LAK on r2SCAN geometries run on low-density non-crystalline InGaZnO₄ (mass density 5.53 g/cm³), O atom (bonded to 2 In and 1 Ga; 2.81 Å from the defect) at an O vacancy (charge +2; the missing O was bonded to 3 In and 1 Ga; nearest metals Ga at 2.1 Å, In at 2.3 Å, In at 2.6 Å, In at 2.6 Å and Ga at 3.3 Å) (remark: such values missed their lab check; a learned potential made the glass; includes a lasting rearrangement of the glass) finished: ¹⁷O quadrupolar coupling constant C_Q = 5.90 MHz